DFT results

crystal, symmetry, case, method, adsorption energy of whole H2 in r2SCAN [eV]
Sr3Ru2O9, R-3m, (10-14) surface, r2SCAN, -0.08
Rh4Zn2SnGe, P4/mmm, (112)-oriented surface, r2SCAN, -0.48
ZnTaNbO6, Cm, (010)-oriented surface, r2SCAN, -0.20
MgTi3N4, Cmmm, (201) surface, r2SCAN, -0.07